First-principles data

monoclinic WSTe (space group Pm) by optB88-vdW → ΔH_f -0.39 eV per atom
rhombohedral TiNiSi4(11-20) surface (space group R-3m), thickness t = 3.6 Å by DFT-LDA → surface energy per unit area 1.79 J m-2
rhombohedral BaAg2Ga(11-20) surface (space group R-3m), thickness t = 6.9 Å by optB88-vdW (remark: doubtful: it includes the strain energy of another functional's geometry) → surface energy per unit area 0.78 J m-2
rhombohedral Al2TeSe (space group R3m), ultrathin sheet, 1L nanosheet by r2SCAN+D3(BJ) (remark: doubtful) → ionisation energy 5.59 eV